{"formula": "La2CoTiO6", "sg": "P21/c", "case": "at 300 K", "xc": "r2SCAN+U", "lattice thermal conductivity [W/(m K)]": 3.9, "isotopically pure lattice thermal conductivity [W/(m K)]": 3.9, "lattice thermal conductivity in 100 nm grains [W/(m K)]": 2.6, "lattice thermal diffusivity [mm²/s]": 1.4, "isochoric heat capacity [MJ/(m³ K)]": 2.72, "heat capacity weighted anharmonic linewidth percent of frequency": 3.1}
{"formula": "Ba7Pt(BO3)6", "sg": "R-3", "case": "at 300 K", "xc": "DFT (r2SCAN)", "lattice thermal conductivity (a) [W/(m K)]": 1.4, "lattice thermal conductivity (b) [W/(m K)]": 1.4, "lattice thermal conductivity (c) [W/(m K)]": 1.6}
{"formula": "Bi2AlCrO6 (bismuth aluminum chromium oxide)", "sg": "R3", "case": "T = 600 K", "xc": "r2SCAN+U", "lattice thermal conductivity [W/(m K)]": 2.5, "isotopically pure lattice thermal conductivity [W/(m K)]": 2.5, "lattice thermal conductivity in 100 nm grains [W/(m K)]": 2.0, "lattice thermal diffusivity [mm²/s]": 0.73, "isochoric heat capacity [MJ/(m³ K)]": 3.35, "heat capacity weighted anharmonic linewidth percent of frequency": 7.9}
{"formula": "Ti4SiN3", "sg": "P63/mmc", "case": "at 600 K", "xc": "DFT (r2SCAN)", "remark": "metallic, and in good metals electrons carry most of the heat; by r2SCAN, their part is 20 W/(m K) at 300 K; the lattice part leaves out scattering by electrons, so may be too high", "lattice thermal conductivity (a) [W/(m K)]": 7.4, "lattice thermal conductivity (b) [W/(m K)]": 7.4, "lattice thermal conductivity (c) [W/(m K)]": 6.2}